First-principles data

Intact adsorbed tBuNH2 on bare NiSi (010) substrate (Pnma axes, b < a, c) (coverage 0.89 × 10¹⁴ cm⁻²) was studied in r²SCAN on r²SCAN+rVV10 geometries (remark: the thin slab distorts; the surface is metastable, as it has a lower form), where its work function with the adsorbate equals 3.58 eV.
Within r²SCAN molecular dynamics, the recoil ejection of N from the surface of initially clean Mo(110) with 4.8 N atoms added per nm² (one trajectory with 7.613 eV imparted along the outward normal to the topmost atom, N, held to the surface by 3 N-Mo bonds, 0.84 nm² surface cell at 0 K) is found to have a kinetic energy of the N along the normal (at 5.48 fs) of 5.69 eV, a kinetic energy of the N along the normal (at 12.61 fs) of 2.43 eV, a kinetic energy of the N along the normal (at 23.8 fs) of 1.04 eV, a kinetic energy of the N along the normal (at 39.74 fs) of 0.52 eV and a kinetic energy of the N along the normal (at 59.39 fs) of 0.31 eV.
Within RPBE on rescaled rev-vdW-DF2 geometries, Ir in place of one Si atom 4.1 Å below the Si-terminated NbSi2(10-12) surface (remark: the same calculation in rev-vdW-DF2 missed its lab check on pure metals) is found to have a substitution energy (Ir taken from solid Ir, Si returned to solid Si) of 1.37 eV.
A neutral N atom on Si's site in adsorbate-free Si(001)-(2×1) strained biaxially by +3.0% in the surface plane (A = 2.51 nm² per surface cell) was studied in r²SCAN+rVV10 (remark: a bare dimer is flat rather than buckled in some state; includes a rearrangement of the surface; its electronic state is in doubt; on this stretched face a flat dimer may be lower), where its mean length of the N atom's bonds to the host (in the third atomic layer (between the dimer rows)) equals 1.85 Å.